DFT results

In3Li in Pm-3m, No. 221, constrained to the YIn3 lattice / PBE / polycrystalline longitudinal sound velocity: 2.531 km s⁻¹ / polycrystalline transverse sound velocity: 1.190 km s⁻¹ / elastic-constant Debye temperature T_D: 136.0 K
Al2AsGaSb2 in P3m1, No. 156 / PET-OMAD-S (machine-learned potential) / lowest zone-center optical phonon frequency (negative if imaginary): 41.67 cm-1
zincblende gallium bismuthide / PBEsol / Poisson's ratio (Hill): 0.284 / polycrystalline longitudinal sound velocity: 3.108 km s⁻¹ / polycrystalline transverse sound velocity: 1.708 km s⁻¹ / elastic-constant Debye temperature T_D: 179.0 K
wurtzite gallium(III) phosphide in P63mc, No. 186, ε_biax = -1.5% in the (0001) plane / LDA / directionally averaged hole effective mass (harmonic mean): 0.260 m₀ / E_strained − E_unstrained: 6.259 meV atom⁻¹ / average in-plane stress (tensile positive): -3.328 GPa; vs experiment: unstrained GaP (F-43m): hole mass = 0.67 m_e (300 K)